According to PBEsol on r2SCAN geometries, the point defect Auᵢ in TiN (titanium mononitride) (space group Fm-3m) (remark: not checked against measurements; it pushes an atom of N off its site) has a solution energy (against bulk Au) of 12.11 eV.

According to PBE0-D3(BJ) on r2SCAN+rVV10 geometries, one He atom in carbon-doped oxide (SiCOH) with one CH3 per Si (amorphous Si₂₂C₂₂O₃₃H₆₆ model) (lowest-energy interstitial site of one cell, centre 2.73 Å from the nearest pristine host atom, shortest contact with the host He···H 2.74 Å) (remark: not checked against measurements; the glass is a bond-switching model) has a solution energy (from the free gas, negative if bound) of -0.04 eV.

At the PBEsol on r2SCAN geometries level, Cu interstitial in a-Hf₂Si₂O₅N₂ (defect charge -1, EF at mid-gap, mean over cells (lowest-energy site in each)) (remark: not checked against measurements; a learned potential made the glass) shows a solution energy (against bulk Cu) of 2.26 eV and a solution energy (against a free Cu atom) of -1.81 eV.

According to DFT-r2SCAN, Ni on Zr's site in ZrN (space group Fm-3m) (remark: not checked against measurements) has a solution energy (against bulk Ni and bulk Zr) of 3.70 eV.

According to DFT-r2SCAN, an extra Co atom in amorphous Si3N4 (charge +3, Fermi level at mid-gap, mean over cells' lowest sites) (remark: not checked against measurements; a learned potential made the glass; charge or spin leaves the guest in some cells; the guest binds to a flaw of the glass in some cells; an electronic state is unsure) has a solution energy (against bulk Co) of 4.89 eV and a solution energy (against a free Co atom) of 0.26 eV.

According to optB86b-vdW on r2SCAN geometries, the point defect Ti_W in W₂C (tungsten semicarbide) (space group P-31m) (remark: not checked against measurements) has a solution energy (against bulk Ti and bulk W) of -1.87 eV.

According to RPBE on r2SCAN geometries, the point defect Si_Rh in Rh (rhodium metal) (space group Fm-3m) (remark: not checked against measurements) has a solution energy (against bulk Si) of -1.30 eV.

At the PBEsol on r2SCAN geometries level, Al on Si's site in WSi2 (space group I4/mmm) (rich limits set by the pure elements or spontaneous vacancies, ignoring other compounds) (remark: not checked against measurements; may not be converged with the cell's size) shows a solution energy (W-rich, Al from bulk Al) of -0.52 eV and a solution energy (Si-rich, Al from bulk Al) of 0.15 eV.